| compound | case | method | remark | result |
|---|---|---|---|---|
| a 3-layer stack of WSe2 in AbA BaB AbA stacking | sites lettered from the bottom, anions in capitals | rev-vdW-DF2 | not checked against measurements; sensitive to the choice of valence shells | interlayer E_bind (per interface) 23.03 meV/Å² |
| bilayer of α-In2Se3-type Al2Te3 (fourfold side down) sliding from AbBcA BaAcB to AbBcA CbBaC stacking | stacking written from the bottom layer up, anion sites capitalized | rev-vdW-DF2 | not checked against measurements; rough, as the gap is nearly or fully closed; sensitive to the choice of valence shells | interlayer binding energy (in AbBcA BaAcB stacking) 17.20 meV/Å²; peak interlayer shear stress (out of AbBcA BaAcB stacking) 293 MPa |
| a 4-layer stack of H-MoTe2 in AbA BcB CbC BcB stacking | sites lettered from the bottom, anions in capitals | rev-vdW-DF2 | not checked against measurements; sensitive to the choice of valence shells | interlayer E_bind (per interface) 23.64 meV/Å² |
| an antiparallel bilayer of SnS2 on GaS sliding from AbbA BaC to AbbA CbA stacking | sites lettered from the bottom, anions in capitals, strained to a common lattice | optB86b-vdW | not checked against measurements; this method probably binds layers somewhat too strongly | interlayer binding energy (in AbbA CbA stacking) 19.57 meV/Å²; sliding energy barrier out of the AbbA CbA stacking 16.56 meV per unit cell; sliding barrier per area (out of AbbA CbA stacking) 1.453 meV/Å²; sliding barrier starting from the AbbA BaC stacking configuration 13.66 meV per unit cell |